Si3Ge (P-4m2) with a substitutional V concentration of 7.5×10²⁰/cm³ (6.25% of Ge lattice sites), ordered alloy, periodic array of neutral dopants, at the undoped r2SCAN lattice, no spin-orbit coupling / HSE06 on r2SCAN geometries (remark: not checked against measurements) / mean energy of the majority-spin V d level in the conduction band (above the valence band edge) 1.36 eV / bottom of the majority-spin V d level in the conduction band (above the valence band edge) 0.91 eV / top of the majority-spin V d level in the conduction band (above the valence band edge) 1.87 eV / filling of the majority-spin V d level in the conduction band 0.0 % / share on V of the majority-spin V d level in the conduction band 55 %